Calculated properties

Q: What does DFT-r2SCAN give for Co3Ir7 [C2/m]?
A: The net magnetic moment is 0.00 μB per atom.

Q: What does r²SCAN+rVV10 give for rhombohedral La4GdSe5 [No. 166]?
A: The net magnetic moment is 0.00 μB per atom.

Q: What does r²SCAN+U give for monoclinic NaBa4Pu3O12 [No. 12]?
A: The net magnetic moment is 0.15 μB per atom.

Q: What does DFT-r2SCAN give for orthorhombic Sr4In3Sn [No. 25]?
A: The net magnetic moment is 0.00 μB per atom.

Task: estimate the DFT-r2SCAN result for Hf2NbRh [P4/mmm].
Answer: net magnetic moment 0.00 μB per atom

Q: What does DFT-r2SCAN give for cubic GdPt4In [No. 216]?
A: The net magnetic moment is 1.18 μB per atom.

Q: What does r²SCAN+U give for monoclinic AgCuMnCl6 [No. 15]?
A: The net magnetic moment is 0.56 μB per atom.

Q: What does r²SCAN+rVV10 give for rhombohedral TlPu3Br8 [No. 166]?
A: The net magnetic moment is 1.42 μB per atom.

Task: estimate the DFT-r2SCAN result for trigonal AcMnPtO6 [No. 149].
Answer: net magnetic moment 0.22 μB per atom

Task: estimate the DFT-r2SCAN result for Rb2K2IrO4 [C2/m].
Answer: net magnetic moment 0.00 μB per atom

Task: estimate the DFT-r2SCAN result for Am6HfO12 [R-3].
Answer: net magnetic moment 1.79 μB per atom

Task: estimate the DFT-r2SCAN result for hexagonal VRu3 [No. 194].
Answer: net magnetic moment 0.08 μB per atom

Q: What does r²SCAN+U give for Co2IrO6 [P42/mnm]?
A: The net magnetic moment is 0.00 μB per atom.

Task: estimate the r²SCAN+rVV10 result for orthorhombic EuGa2Te4 [No. 66].
Answer: net magnetic moment 0.00 μB per atom

Q: What does DFT-r2SCAN give for tetragonal WCr4 [No. 87]?
A: The net magnetic moment is 0.00 μB per atom.

Task: estimate the DFT-r2SCAN result for NbNiIrAl [I-4m2].
Answer: net magnetic moment 0.26 μB per atom

Q: What does DFT-r2SCAN give for monoclinic Ba2InGe [No. 11]?
A: The net magnetic moment is 0.00 μB per atom.

Task: estimate the r²SCAN+rVV10 result for monoclinic AgNpBr4 [No. 10].
Answer: net magnetic moment 0.67 μB per atom

Q: What does r²SCAN+rVV10 give for YbSc2Bi [Cmcm]?
A: The net magnetic moment is 0.00 μB per atom.

Q: What does r²SCAN+rVV10 give for rhombohedral GdNb6Cl18 [No. 148]?
A: The net magnetic moment is 0.32 μB per atom.

Task: estimate the DFT-r2SCAN result for tetragonal CeRh2B2C [No. 139].
Answer: net magnetic moment 0.00 μB per atom

Q: What does DFT-r2SCAN give for tetragonal Ti2Mn [No. 139]?
A: The net magnetic moment is 0.38 μB per atom.

Q: What does r²SCAN+rVV10 give for C16H14Br2CuN2O4 [C2/c]?
A: The net magnetic moment is 0.03 μB per atom.

Q: What does r²SCAN+U give for monoclinic CuNiCr2O8 [No. 12]?
A: The net magnetic moment is 0.00 μB per atom.